DFT results

Calculations on TiWO₅ (Cc) (+1.6% (100) biaxial strain) with PBE+U (remark: doubtful) yield a mean electron mass of 1.27 m_e.
Calculations on MnTiO3 (R3c) (at 8 GPa) with DFT (r2SCAN) (remark: doubtful) yield a mean electron mass of 2.13 m_e.
With revPBE, we obtain for ordered Ta₀.₅Nb₀.₅N (Imm2) a mean electron mass of 0.47 m_e.
Calculations on MgHgZnTe3 (Imm2) (+2% uniaxial strain along [010]) with DFT (PBEsol) yield a mean electron mass of 0.07 m_e.
With GLLB-SC, we obtain for SnPt₂S₆ (P3̄1m) (+1% (0001) biaxial strain) a mean electron mass of 0.72 m_e.
With DFT (PBEsol), we obtain for SnSi5C6 (P3m1) a mean electron mass of 0.45 m_e.
With DFT (PBE), we obtain for LiScO2 (P63/mmc) a mean electron mass of 0.57 m_e.
With DFT (PBE), we obtain for YInSi₂O₇ (C2) a mean electron mass of 0.47 m_e.
With DFT (r2SCAN), we obtain for ordered Cd₀.₂₅Zn₀.₇₅O (Amm2) a mean electron mass of 0.16 m_e.
With DFT (r2SCAN), we obtain for Sb₂O₅ (diantimony pentoxide) (P2₁/c) (-0.8% (100) biaxial strain) a mean electron mass of 0.25 m_e.
Calculations on Ga₂AlN₃ (P3m1) (+2.4% strain along the [112̄0] axis, no transverse cell relaxation) with DFT-LDA yield a mean electron mass of 0.23 m_e.
With DFT (PBE), we obtain for SrCaZr₂O₆ (P4/mmm) (at the lattice parameters of BaCaZr₂O₆) a mean electron mass of 0.53 m_e.
Calculations on ordered GaSe₀.₂₅S₀.₇₅ (P3̄m1) (P3̄m1 chemical order, 17% hetero-pairs) with PBE+D3(BJ) yield a mean electron mass of 0.19 m_e.
Calculations on Cs₂PbSnI₆ (P4/mmm) with DFT (PBEsol) yield a mean electron mass of 0.14 m_e.
Calculations on SiSSe (P3m1) (at the lattice parameters of GeSSe) with PBE+D3(BJ) yield a mean electron mass of 0.35 m_e.
Calculations on ZrSi₂O₆ (C222) (under uniaxial strain of -1% in the [100] direction) with DFT (PBE) yield a mean electron mass of 0.66 m_e.
With vdW-DF, we obtain for Sr₃HfTi₂O₉ (P4/mmm) a mean electron mass of 0.65 m_e.
With DFT (PBEsol), we obtain for ordered Ge₀.₂Si₀.₈C (P3m1) a mean electron mass of 0.34 m_e.
Calculations on GeBiSbSe₄ (Cm) with optB88-vdW yield a mean electron mass of 0.31 m_e.
With DFT (PBE), we obtain for Zn₂HfSiO₆ (R3) a mean electron mass of 0.36 m_e.
With DFT (PBEsol), we obtain for Sc₃Al₂GaN₆ (Pmm2) (at the lattice parameters of Sc₃Al₂InN₆) a mean electron mass of 0.37 m_e.
With DFT (PBEsol), we obtain for TiSiC₂ (P3m1) (+1.5% (0001) biaxial strain) a mean electron mass of 0.86 m_e.
Calculations on Sr₂BiAsO₆ (I4/m) (-4.5% (001) biaxial strain) with DFT (PBE) yield a mean electron mass of 0.55 m_e.
With revTPSS, we obtain for AlSiGeNbO₈ (I4̄m2) a mean electron mass of 1.68 m_e.